According to CCSD(T)//PBE0-D3(BJ), the gas-phase reaction SiCl3I → SiCl3 + I has a reaction enthalpy at 298 K of 300.1 kJ/mol.

According to rev-vdW-DF2//PBE0-D3(BJ), the gas-phase reaction Al(Me-amd)(C2H5)2 → Al(C2H5)2 + Me-amd (Me-amd: N,N'-dimethylacetamidinate) (remark: not checked against measurements) has a reaction enthalpy at 298 K of 469.9 kJ/mol.

According to PBE0-D3(BJ)//ωB97X-D3(BJ), the gas-phase ligand exchange MoBr4 + SiH2Cl2 → MoBr3Cl + SiH2BrCl (remark: not checked against measurements) has a reaction enthalpy at 298 K of 11.8 kJ/mol.

At the r2SCAN+rVV10//PBE0-D3(BJ) level, the gas-phase reaction Al(dmap)Cl2 → Al(CH3N(CH2)CH3)Cl2 + CH3CHO (dmap: 1-dimethylamino-2-propoxide) (remark: not checked against measurements) shows a reaction enthalpy at 298 K of 275.8 kJ/mol.

According to PW6B95-D3(BJ)//ωB97X-D3(BJ), the gas-phase abstraction Pt(MeCp)(CH3)3 + H → Pt(cyclo[C(CH2)CHCHCHCH])(CH3)3 + H2 (remark: the same calculation in ωB97M-V missed its lab check on transition metals' reaction enthalpies) has a reaction enthalpy at 298 K of -53.9 kJ/mol.

According to r2SCAN-D4//PBE0-D3(BJ), the gas-phase reaction CH3N(CH3)CHCH2 → CH3NCHCH2 + CH3 has a reaction enthalpy at 298 K of 251.5 kJ/mol.

At the rev-vdW-DF2//PBE0-D3(BJ) level, the gas-phase reaction Ni(acac)2 → Ni(acac)(CH3) + CH3C(O)CHCO (acac: acetylacetonate) (remark: not checked against measurements; a ground state's spin is unsure) shows a reaction enthalpy at 298 K of 316.4 kJ/mol.

At the ωB97M-V//ωB97X-D3(BJ) level, the formation of IrH(CO)2 and SiHCl2OC(CH3)(CHC(CH3)(O)) from Ir(acac)(CO)2 and SiH2Cl2 via gas-phase ligand exchange (acac: acetylacetonate) (remark: not checked against measurements) shows a reaction enthalpy at 298 K of 107.5 kJ/mol, a Gibbs energy of reaction at 100 °C and 1 bar of 97.5 kJ/mol, a Gibbs energy of reaction at 200 °C and 1 bar of 94.5 kJ/mol, a Gibbs energy of reaction at 300 °C and 1 bar of 91.3 kJ/mol and a Gibbs energy of reaction at 400 °C and 1 bar of 88.1 kJ/mol.